Within GGA-PBEsol, zinc blende GaN with Ge on 18.8% of the cation sites and compensating vacancies on 6.25% of the cation sites (stress-free, one quasi-random Ga36Ge9N48 cell) (remark: not checked against measurements) is found to have a relative energy (wurtzite phase = 0) of 24.7 meV per formula unit.

The B step edge (close-packed, triangular microfacet) on the (111) face of cobalt disilicide (C1 (fluorite) structure, non-reconstructed stepped (110) surface, whole Si-Co-Si sandwich outermost, one-layer steps between 4.3 Å terraces, energetically second most favourable edge in PBEsol halfway between the chemical potential limits, edge coordination down to 3 at Si, surplus of 1 Si per step period over crystal and terraces, for the Si of coordination number 3 within a radius of 2.76 Å) was studied in GGA-PBEsol, where its outward relaxation perpendicular to the vicinal surface relative to the bulk-terminated position equals -0.34 angstrom and its mean bond strain with respect to the bulk crystal equals -3.0 %.

Within transition-state theory on r2SCAN+rVV10, TiCl4 adsorbed on a full inhibitor layer of bis(dimethylamino)dimethylsilane (bound by SiMe2(NMe2)2 + H* → SiC4H12N* + C2H7N; 2.0 per nm²), less one molecule per cell, on a-TiO₂ (4.1 OH/nm²) (1.46 nm² supercell, gas pressure 10 Pa) (remark: not checked against measurements; one patch of a glass that a learned potential made; with estimated vibrations) is found to have a log10 of the equilibrium fractional coverage by the intact molecule at 250 °C, ignoring reactions of -2.8.

Within rev-vdW-DF2, the reaction MoH2(EtCp)2* → MoH2(cyclo[C(CHCH3)CHCHCHCH])(EtCp)* + H* on Mo(110) (remark: this method puts whole depositions too far uphill) is found to have a ΔE_rxn (species adsorbed separately) of -0.75 eV.